Simulation summary

## t-ZrO2 (101) slab in vacuum (P42/nmc, 6 cation layers), indexed on a 3.6 × 3.6 × 5.2 Å cell, with 2 H2O taken up on each face, doped with 1 Ge for Zr per 45 Å² cell, dopants in the middle layers
r²SCAN on r²SCAN+rVV10 geometries results
remark: not checked against measurements; sensitive to the arrangement of H
magnitude of the change on doping in the vacuum-level step: 0.01 eV